Calculated properties

gas-phase reaction Hf(OMe)4(OH2) → Hf(OMe)4 + H2O
functional: a collision-limit estimate on r²SCAN-D4//PBE0-D3(BJ)
remark: not checked against measurements
log10(k∞,max/s⁻¹) at 200 °C: 11.7
log10(k∞,max/s⁻¹) at 300 °C: 12.5
log10(k∞,max/s⁻¹) at 400 °C: 13.0